HSE06 gives an Al atom (bonded to 5 O at 1.73 to 2.13 Å; 0.2 Å into the amorphous SiO2 from the SiO2/Al2O3 interface nearest the channel's lower face) in a stack of Al$_2$O$_3$ on Si(001) with an interfacial SiO$_2$ layer (remark: one small model of the interface) an IAO partial charge on Al in the ground state of 1.34 e.

rev-vdW-DF2 predicts that NH$_3$-covered Al/Sc-terminated Al$_3$Sc(111) (slab cell with a surface area of 1.16 nm²) has a Φ at 0.9 adsorbates per nm² of 3.77 eV, an average net Bader charge on each adsorbate at 0.9 nm^-2 of 0.00 e, a Φ at 3.4 adsorbates per nm² of 2.47 eV, an average net Bader charge on each adsorbate at 3.4 nm^-2 of -0.05 e, a Φ at 4.3 adsorbates per nm² of 2.28 eV and an average net Bader charge on each adsorbate at 4.3 nm^-2 of -0.09 e.

CCSD(T)//ωB97X-D3(BJ) predicts that the gas-phase ion-pair formation e⁻ + PtMe3(OH) → PtMe2(OH)⁻ + CH3⁺ + e⁻ (remark: not checked against measurements) has a 0 K thermochemical limit for the reaction of 9.60 eV.

HISS predicts that N on O's site in amorphous Ga2O3 (at an O site originally bonded to Ga at 1.81 Å, Ga at 1.87 Å, Ga at 1.92 Å, Fermi level at the conduction band minimum, against ½N2 and ½O2) (remark: a learned potential made the glass; not checked against measurements, and a related check on crystals missed; one site in one model) has a formation energy at charge +1 of 7.23 eV and a formation energy at charge -1 of 2.90 eV.

rev-vdW-DF2//r2SCAN+rVV10 gives tricarbonyl(trimethylenemethane)ruthenium adsorbed on a full inhibitor layer of diethyl sulfide (bound by Et2S → C4H9S* + ½ H2; 2.7 per nm²), less one molecule per cell, on bare copper(111) (in-plane cell area 1.48 nm²) (remark: not checked against measurements; the inhibitors move aside, over an unknown barrier) an adsorption energy for molecular (undissociated) adsorption, negative if favorable of -0.22 eV.

ωB97M-V/C-PCM//B3LYP-D4 predicts that HF-mediated Sn–O bond scission in the SnO$_2$ model cluster Sn(OH)$_3$-OSn(OH)$_3$ in water (no further explicit waters, etchant at 1 mol/L, a path on which the metal first binds the new group) (remark: this method missed its lab check; in ωB97M-V/SMD it lies below a neighboring minimum, so is no barrier from that side; includes the metal's uptake of water; the metal may hold too few waters; forms with a further bridge, which can be much lower, were left out) has a Gibbs free energy difference ΔG at 25 °C of transition state 1 (Sn-F formation accompanied by H transfer) with respect to the sum of the isolated reactants of -2.7 kJ/mol.

PBE0-D3(BJ)//ωB97X-D3(BJ) predicts that gaseous HNCO (name: isocyanic acid) has a vertical IP of 11.65 eV and an AIE of 11.49 eV.

RPBE//r2SCAN+rVV10 gives the reaction toluidine → C7H8N* + H* (by C-H scission; toluidine = p-toluidine) on bare molybdenum(110) (in-plane cell area 1.12 nm²) (remark: r2SCAN+rVV10 missed its lab check on barriers) a ΔE‡ (from the adsorbed state) of 0.68 eV and an energy of the transition state with respect to the separated reactants of -0.49 eV.

PBEsol gives monoclinic (P21/c) ZrO2 with Be on 3.12% of the cation sites and compensating vacancies on 1.56% of the O sites (stress-free, one quasi-random Zr31BeO63 cell) (remark: not checked against measurements) an average ion-clamped dielectric constant ε$_∞$ of 5.21.

one-shot HSE06 on r2SCAN+rVV10 orbitals and geometries predicts that an unsupported 6-cation-layer HfO$_2$ (110) slab cleaved from the tetragonal P42/nmc phase (indices for (a, b, c) = (3.6, 3.6, 5.2) Å, 3 H$_2$O(ads) per 26 Å² on each side) (remark: not checked against measurements; some molecules are loosely bound and turn easily; sensitive to the arrangement of H; the k-mesh can miss a band edge) has an EA (bulk band edge, mean of both faces) of 0.43 eV.

HSE06 on r2SCAN geometries predicts that an O atom (neighbours Zn at 1.89 Å (which has 3 O), Zn at 2.00 Å (4 O), Zn at 2.05 Å (5 O), Zn at 2.08 Å (5 O); 2.73 Å from the defect) at an O vacancy (charge +1; the missing O was bonded to 1 Ga and 3 Zn; nearest metals Zn at 1.6 Å, Zn at 1.9 Å, Zn at 2.2 Å, Ga at 3.2 Å and Zn at 3.2 Å) in amorphous oxide of Ga and Zn in the atomic ratio 1:2 (remark: a learned potential made the glass; this form is never the stable one in HSE06) has a s-projected atomic spin population (PAW sphere) of 0.007 electrons and a p component of the local spin magnetization in the PAW sphere of 0.067 electrons.

LDA on r2SCAN+rVV10 geometries predicts that a freestanding (100)-oriented brookite (Pbca) TiO$_2$ film 6 cation layers thick (O exchanged for NH on both surfaces at 1 per 28 Å² each, indexed to lattice parameters 9.2, 5.4 and 5.1 Å) (remark: not checked against measurements; these methods wrongly put other TiO2 phases below rutile) has an energy relative to the bulk rutile (P42/mnm) phase and free NH3 and H2O at 0 K of 497.3 meV per cation and a ΔE$_{bulk}$ of the parent crystal vs. rutile (P42/mnm) of -31.7 meV per cation.

HSE06 on r2SCAN+rVV10 geometries gives Pca2₁ ZrO$_2$ with 6.25% Gd on cation sites, compensated by vacancies on 1.56% of O sites ((001)-oriented film at 0% epitaxial strain, biaxial, one Zr$_{30}$Gd$_2$O$_{63}$ special quasirandom structure, uniform switching through the Pbcm phase, oxygen ions passing through the cation planes) (remark: not checked against measurements) a ferroelectric switching barrier of 182.0 meV per formula unit.

HSE06 predicts that a vacancy–H defect pair (V$_{\mathrm{P}}$–H$_{\mathrm{i}}$) in zinc-blende GaP (energetically preferred configuration in each charge state) (remark: not checked against measurements) has a formation enthalpy change ΔH$_f$ of the defect (q = -1, E$_F$ = E$_{VBM}$) at -1.5% hydrostatic volumetric strain of -99 meV, a formation enthalpy change ΔH$_f$ of the defect (q = -1, E$_F$ = E$_{VBM}$) at +1.5% hydrostatic volumetric strain of 78 meV, a ΔE$_f$ at -2% biaxial strain in the (001) plane, lowest-energy defect orientation, q = -1, E$_F$ = E$_{VBM}$ of -511 meV, a ΔE$_f$ at +2% biaxial strain in the (001) plane, lowest-energy defect orientation, q = -1, E$_F$ = E$_{VBM}$ of -153 meV, a formation enthalpy change of the defect in charge state -1 with uniaxial loading along [110] to -1% strain, preferred orientation, Fermi energy at the valence-band edge of -227 meV and a formation enthalpy change of the defect in charge state -1 with uniaxial loading along [110] to +1% strain, preferred orientation, Fermi energy at the valence-band edge of -54 meV.

LAK + Landauer transport gives the hcp Ru(0001) / 4 atomic planes of fcc Rh(111) / hcp Ru(0001) junction (ordered bottom → top, strained ≤0.4%, close-packed directions in parallel) (remark: the same calculation in r2SCAN missed its lab check on sharp joins of pure metals; an idealized interface) an area-specific resistance of 0.294 fΩ m², a ⟨R⟩, average electron reflection probability of 32.9 % and a Landauer conductance per unit area of 1.121 ×10¹⁵ S/m².

PBEsol gives wurtzite ZnO with 8.33% Li and 8.33% Sc on the cation sublattice (fully relaxed, single Zn$_{40}$Li$_4$Sc$_4$O$_{48}$ SQS) (remark: not checked against measurements) a k_t² of 8.1 %.

LAK on r2SCAN geometries gives an O atom (bonded to 1 In and 3 Zn at 1.96 to 2.23 Å) (the higher in coupling of 2 such) in amorphous In-Zn oxide (In:Zn = 1:5) (defect-free, quenched sample 2) (remark: such values missed their lab check; a learned potential made the glass) an oxygen-17 quadrupolar coupling C_Q of -2.87 MHz.

transition-state theory on optB88-vdW//r2SCAN+rVV10 predicts that the reaction SiH3Me → SiH2Me* + H* (opening one of the surface's Si-O bonds; SiH3Me = methylsilane) on dried a-SiO$_2$ substrate with strained Si exposed at the surface and free OH at 1.4 groups/nm² (lateral cell area 1.45 nm², under 10 Pa of gas) (remark: r2SCAN+rVV10 missed its lab check on sticking probabilities; one patch of a glass that a learned potential made; the slab has a lower form) has an Arrhenius activation energy E$_a$ with the adsorbed state as initial state, T = 250 °C of 0.35 eV, a log k (base 10, k in s⁻¹) for the surface reaction from the adsorbed state at 250 °C of 7.4, a log10(k_−1/s⁻¹) for the reverse step at 250 °C of -2.1 and a log10 of the forward turnover frequency in s⁻¹ at 250 °C, neglecting the reverse reaction of 1.0.

rev-vdW-DF2 gives an adlayer of Cp on Al-terminated γ-TiAl(110) (1.83 nm² cell) (remark: not checked against measurements) a ΔE$_f$ per adsorbate at 3.8 nm^-2 vs. CH$_4$(g) and H$_2$(g), mean of 5.57 eV and a ΔE$_f$ per adsorbate at 4.4 nm^-2 vs. CH$_4$(g) and H$_2$(g), mean of 5.60 eV.

r2SCAN+rVV10 predicts that a Si atom (in Cl4Si2; bonded to 2 Cl and Si, and to O of the surface) of reacted Si2Cl6 (split into Cl4Si2 (on O and Ru) and 2 × Cl (on Ru)) on Ru(0001), with a quarter layer of O in hcp hollows (2×2) (coverage 0.99 per nm²) (remark: other products may be lower) has a minimum bond distance r$_{min}$(Si–Cl) of 2.04 Å, a longest Si-Cl bond distance of 2.13 Å, an interatomic distance between bonded Si atoms of 2.35 Å, a silicon–oxygen bond distance to the surface of 1.62 Å and a height relative to the topmost heavy atom of the surface before adsorption of 1.6 Å.

scalar-relativistic LDA gives an isolated pair of neutral Li and Ba atoms (lowest electronic state found, head-on collision, by centre-of-mass energy) (remark: not checked against measurements) a minimum interatomic separation R$_{min}$ in a collision at 1000 eV of 0.3447 Å and a minimum interatomic separation R$_{min}$ in a collision at 3000 eV of 0.2103 Å.

rev-vdW-DF2 gives SiBrI3 adsorbed on Si-terminated C54-TiSi2(111) a shortest I–Ti bond length between adsorbate and surface of 3.06 Å, a d(Br–Si) in the adsorbate of 2.23 Å and a longest Si-I bond length in the adsorbate of 2.56 Å.

rev-vdW-DF2//r2SCAN+rVV10 predicts that Si(110), with one H on each top Si atom, after adsorbing 4.8 H per nm² (1.25 nm² cell) (remark: a rebuilt layer, which a real surface needn't reach; r2SCAN+rVV10 missed its lab check on level shifts) has an E$_{vac}$(modified) − E$_{vac}$(unmodified), each relative to the potential deep in the slab of 0.05 eV.

PBEsol ΔSCF on r2SCAN+rVV10 geometries gives a C atom (bonded to H, N and C) of intact adsorbed pyridine on clean (110) surface of tungsten (at a coverage of 0.88/nm²) (remark: its lab check passed, but had no case like this) a C 1s core-level binding energy (CLBE, Fermi-level reference, aligned to one measured peak) of 285.26 eV.

transition-state theory on rev-vdW-DF2//r2SCAN+rVV10 gives the reaction C10H23OSi* + H* → C10H24OSi at a full inhibitor layer of (dimethylamino)dimethyl(octyl)silane (bound by SiMe2(nOct)(NMe2) + H* → SiC10H23* + C2H7N; 2.7 per nm²) on amorphous Al2O3 with 7.2 OH per nm² (1.11 nm² cell) (remark: r2SCAN+rVV10 missed its lab check on layers' densities and losses; one patch of a glass that a learned potential made; the slab has a lower form) an E$_a$ for desorption of the gaseous product (Arrhenius, 250 °C) of 1.40 eV and a lg(k$_{des}$/s⁻¹) for gaseous product desorption, T = 250 °C of 7.3.

r2SCAN-D4/SMD//B3LYP-D4 gives the silicon nitride wet-etch step in which aqueous H$_3$O⁺ breaks the Si-N bond of the model cluster Si(NH$_2$)$_2$F-NHSiH$_3$ by acid hydrolysis (6 additional explicit H₂O, etchant at 1 mol L⁻¹, associative reaction path) (remark: this method missed its lab check; in ωB97M-V/SMD it lies below a neighboring minimum, so is no barrier from that side) a ΔG(separated reactants → TS2) at 25 °C with 2 H transfers in TS2 of -31.2 kJ/mol and a TS5 Gibbs free energy w.r.t. reactants at infinite separation (H transfer, 25 °C) of -58.7 kJ/mol.

rev-vdW-DF2 gives SiF2I adsorbed on Si-terminated IrSi(011) (axes b < a < c) (remark: some starts fell apart, so it may be short-lived) a shortest Si–Ir bond length between adsorbate and surface of 2.29 Å, a shortest I–Si bond length between adsorbate and surface of 2.70 Å, a d(F–Si) in the adsorbate of 1.61 Å and a d(Si–I) in the adsorbate of 2.68 Å.

HSE06 + a hydrogenic model with r2SCAN's band mass predicts that interstitial Ru in beta-MoSi2 (P6222) (remark: an unsure finite-size correction; a lower state may be missing; less sure for a partly filled d or f shell; this method missed its lab check) has an ε(-/0) − E$_v$ of 0.00 eV, an E$_c$ − ε(-/0) of 0.54 eV, an ε(2-/-) − E$_v$ of 0.00 eV and an E$_c$ − ε(2-/-) of 0.54 eV.

LC-ωPBE-D3(BJ)/SMD//B3LYP-D4 gives the aqueous cleavage of the In-O bond of In(OH)2(H2O)-OSn(OH)3 (a cluster model of an oxide of In, Ga, Zn or Sn, such as IGZO or ITO) by H2O2 (keeping its O-O bond) (3 additional explicit H₂O, etchant at 1 mol L⁻¹, path starting with binding of the new group at the metal center) (remark: this method missed its lab check; includes the metal's uptake of water; the metal may hold too few waters; forms with a further bridge, which can be much lower, were left out) a free energy of the product complex with respect to the isolated reactants at 25 °C of -42.5 kJ/mol.

r2SCAN + T-matrix and Boltzmann transport predicts that Al on the C site (AlC) in 3C-SiC (defect charge +3, 2S = 2, off-center Al (vacancy-interstitial-like geometry), n$_{def}$ = 1×10²⁰ cm⁻³, phonon-carrier scattering not included) (remark: this method missed its lab check on dopants that give free carriers; the defect's scattering is probably a little low; leaves out scattering by the defect's spin or reorientation; may not be converged in the phonon mesh) has a lattice contribution to the thermal conductivity at 200 K of 246 W/(m K), a lattice contribution to the thermal conductivity at 400 K of 143 W/(m K) and a lattice contribution to the thermal conductivity at 600 K of 105 W/(m K).

PBE0-D3(BJ) on r2SCAN+rVV10 geometries predicts that the reaction B-N + NH3 → B-NH2 + H-N of one molecule with one B-N bond in sp²-bonded a-BN (single site chosen for a low-energy TS and product: bond length 1.51 Å, B under attack bound to 3 N, departing N bound to 3 B with angles of 105° and 135° to that bond) (remark: the same calculation in r2SCAN+rVV10 missed its lab check on reaction energies; the glass is a bond-switching model) has an E(product) − E(empty glass) − E(free molecule) of -2.88 eV.

LAK on r2SCAN geometries predicts that a Ga atom (bonded to 4 O; 2.77 Å from the defect) at interstitial H (charge -1; as a hydroxyl; nearest metals In at 2.5 Å, In at 2.7 Å, Ga at 2.8 Å, In at 2.8 Å and In at 2.9 Å) in non-crystalline In–Ga–Zn oxide with [In]:[Ga]:[Zn] = 2:2:1 (remark: such values missed their lab check; a learned potential made the glass; metals trap two of the electrons, and in HSE06 such forms are almost never as stable as charge +1) has a ⁷¹Ga QCC (C_Q) of -18.1 MHz.